First-principles data

Within r2SCAN, Sn transport along the (10-12)/[1-210] symmetric tilt grain boundary in hexagonal close-packed Ru (remark: this method missed its lab check) is found to have a Q along [1-210] (formation + migration) of 3.62 eV, a Q along [10-1-1] (formation + migration) of 4.14 eV, an activation energy difference relative to bulk diffusion, along the easiest direction of -1.16 eV and an activation energy in the easiest direction minus the bulk value, plus the segregation energy of -1.66 eV. O migration along the Σ5 (310)[001] symmetric tilt grain boundary in fcc Ir was studied in PBEsol (remark: the same calculation in r2SCAN missed its lab check), where its Q along [001] (formation + migration) equals 1.39 eV, its Q along [1-30] (formation + migration) equals 0.92 eV, its activation energy difference relative to bulk diffusion, along the easiest direction equals -1.73 eV and its activation energy in the easiest direction minus the bulk value, plus the segregation energy equals -3.40 eV.